O vacancy with added S near the amorphous SiO2/amorphous InGaZnO4 interface, 0.8 Å from interface 1 on the amorphous InGaZnO4 side
functional: HSE06 hybrid DFT
remark: one site in one model; shallow levels aren't counted; the passivant doesn't stay bonded at the defect; includes a wider rearrangement of the stack; a more oxidized form may be more stable; its depth differs with its charge
preferred charge state for a Fermi level at the valence band top of amorphous InGaZnO4: 6 e